Within DFT-PBEsol, zirconium monosilicide (space group Fm-3m) (with the lattice vectors of ZrAs) is found to have a density of states within about 0.2 eV of the Fermi level of 0.254 states/eV per atom, a mean Fermi velocity of 4.345 10⁵ m/s, a shear modulus (Hill average) of 45.28 GPa, a Young's modulus (Hill average) of 118.6 GPa, an elastic constant C11 of 250.1 GPa and an elastic constant C12 of 31.13 GPa.
ruthenium tetraoxide (space group C2/c) (biaxially strained by +0.75% in the (100) plane) was studied in r2SCAN+D3(BJ), where its volume equals 14.7 Å³/atom.
Within rev-vdW-DF2, Ga3B3N4Sb2 (space group P3m1) is found to have a density of states within about 0.4 eV of the Fermi level of 0.193 states/eV per atom.
MgSnP2C2 (space group Pmm2) was studied in DFT (LDA) (remark: doubtful: it relaxed to a cell whose proportions differ from the given one's by over 8%), where its volume equals 18.0 Å³/atom.